Simulation summary

At the DFT-r2SCAN level, a rhombohedral VTaC2(10-10) slab (space group R-3m, rhombohedral) (thickness t = 5.3 Å) shows a work function of 4.30 eV.

According to DFT-PBE, a sheet of SnPb2Ge3Se6 (remark: doubtful) has an EA of 4.12 eV.

According to DFT-r2SCAN, an orthorhombic FeCoNi2(110) slab (space group Pmm2, orthorhombic) (thickness t = 6.1 Å) has a work function of 4.96 eV.

According to HSE06@PBE, a monoclinic MgZn2S3(010) slab (space group Cm, monoclinic) (thickness t = 5.7 Å) has a VBM depth below vacuum of 6.57 eV.

At the r2SCAN+rVV10 level, monoclinic CrPS4 (space group C2/m, monoclinic) shows a CBM effective mass of 0.89 mₑ.

According to HSE06@PBE, a t-HfO2(100) slab (thickness t = 5.3 Å) has a VBM depth below vacuum of 5.86 eV.

According to PBEsol+D3(BJ), a two-dimensional (2D) nanosheet of 2H epsilon-GaSe (layer count 1) has an EA of 3.64 eV. When GaSe (phase not stated) is measured, the electron affinity is 3.35 eV.

According to DFT-HSE06, tetragonal ordered BeSe0.5S0.5 (space group P-4m2, tetragonal) (remark: doubtful: it includes the strain energy of another functional's geometry) has a mixing enthalpy with respect to F-43m BeSe and F-43m BeS of 16.26 meV atom⁻¹.

According to DFT-PBEsol, a neutral In-site vacancy (site 2 of 2) in rhombohedral Sc2In2AlN5 (space group R3m, rhombohedral) (supercell size: 40 atoms) (remark: doubtful) has a calculated largest energy gap near the Fermi level of 1.005 eV.

According to DFT-PBE, a cubic RbBH4(001) slab (space group F-43m, cubic) (thickness t = 7.0 Å) has a VBM depth below vacuum of 6.57 eV.

At the MS2 level, a monoclinic TaNO(100) slab (space group C2/m, monoclinic) (thickness t = 18.6 Å) shows a VBM depth below vacuum of 6.93 eV.

At the PET-OMat-S (machine-learned potential) level, a NiAs-type CrSb(10-10) slab (thickness t = 13.9 Å) shows an E_surf of 0.89 J/m^2.

According to DFT-PBEsol, an orthorhombic HfTiSi(001) slab (space group Cmcm, orthorhombic) (thickness t = 4.3 Å) has a work function of 3.84 eV.

According to DFT-PBEsol, orthorhombic In2AlP2Sb (space group Imm2, orthorhombic) has a unit cell dimension a of 4.192 Å, a length of lattice vector b of 4.236 Å, a unit-cell parameter c of 17.88 Å, a density ρ of 4.606 g/cm³, an average nearest-neighbour interatomic distance of 2.528 Å and a minimum nearest-neighbour distance of 2.434 Å.

According to PBE+D4, an orthorhombic Mg2ZnO3(010) slab (space group Immm, orthorhombic) (thickness t = 4.3 Å) has an EA of 2.81 eV.

At the DFT-r2SCAN level, a trigonal Cd3S2Te(11-20) slab (space group P-3m1, trigonal) (thickness t = 4.0 Å) shows a calculated lowest direct bandgap of 2.417 eV.